First-principles data

With r2SCAN+rVV10, we obtain for Sn(NMe2)4 adsorbed on bare TiN(100) (coverage 0.86 × 10¹⁴ cm⁻², molecular state) (remark: at best metastable, as a reacted form is lower in r2SCAN+rVV10) a shortest N-Ti bond length between adsorbate and surface of 2.53 Å, a largest change in Sn–N bond distance upon adsorption of 0.084 Å and a largest change in C–N bond distance upon adsorption of 0.029 Å.